With r2SCAN+SOC, we obtain for trigonal V4As2CN (P-3m1, #164) a formation energy of -0.7 eV per atom.
With LDA, we obtain for LiTi2As3 (P-4m2) a formation energy of -0.7 eV per atom.
With r²SCAN, we obtain for VNiSi (Imma) a formation energy of -0.6 eV per atom.
Calculations on rhombohedral RbCrS2 (R3m, #160) with HSE06 yield a formation energy of -1.2 eV per atom.
With LDA, we obtain for orthorhombic Ba2HfTiRh2P4 (C222, #21) (remark: doubtful: it includes the strain energy of another functional's geometry) a formation energy of -1.1 eV per atom.
Calculations on ZrRuZn2 (P4/mmm) with r2SCAN+SOC yield a formation energy of -0.3 eV per atom.
With PBEsol, we obtain for ZnCdSn2P2As2 (C2) a formation energy of -0.1 eV per atom.
With HSE06, we obtain for tetragonal In2Ga2BSb5 (I-4m2, #119) a formation energy of 0.0 eV per atom.
With r²SCAN, we obtain for rhombohedral ordered Ni3Te1.5Se0.5 (R3, #146) a formation energy of -0.2 eV per atom.
Calculations on rhombohedral InGa3AsP3 (R3m, #160) with LDA (remark: doubtful: it includes the strain energy of another functional's geometry) yield a formation energy of -0.3 eV per atom.
Calculations on monoclinic MgAgInSi (Cm, #8) with r²SCAN yield a formation energy of 0.1 eV per atom.
With PBEsol+D3, we obtain for cubic KRb2P (Fm-3m, #225) a formation energy of -0.2 eV per atom.
Calculations on Y2Sb (P4/nmm) with vdW-DF-cx (remark: doubtful: it includes the strain energy of another functional's geometry) yield a formation energy of -0.9 eV per atom.
With rMS-RPBEl, we obtain for tetragonal Cu2InGaSe4 (I-42m, #121) a formation energy of -0.4 eV per atom.
Calculations on hexagonal KIrTe2 (P6_3/mmc, #194) with HSE06 (remark: doubtful: it includes the strain energy of another functional's geometry) yield a formation energy of -0.7 eV per atom.
With r²SCAN, we obtain for triclinic In4AlGaN4Sb2 (P1, #1) a formation energy of -0.1 eV per atom.
With PBEsol, we obtain for trigonal Y3Zr2N4 (P-3m1, #164) a formation energy of -1.7 eV per atom.
With r2SCAN-L, we obtain for ZnYSn2 (P4/mmm) a formation energy of -0.4 eV per atom.
Calculations on trigonal HfCr2SiC4 (P3m1, #156) with MACE-MPA-0 (machine-learned potential) yield a formation energy of 0.2 eV per atom.
With PBEsol, we obtain for Ge3Si11 (R3m) a formation energy of 0.0 eV per atom.
With PET-OMat-S (machine-learned potential), we obtain for tetragonal V2WRh (P4/mmm, #123) a formation energy of -0.2 eV per atom.
With BEEF-vdW, we obtain for triclinic RbMgAsBr3Cl3 (P1, #1) a formation energy of -1.4 eV per atom.
With PET-OMAD-S (machine-learned potential), we obtain for orthorhombic Al2GaBAs4 (Pmm2, #25) a formation energy of -0.2 eV per atom.
Calculations on Ag2CuIn (P4/mmm) with r2SCAN+rVV10 yield a formation energy of 0.0 eV per atom.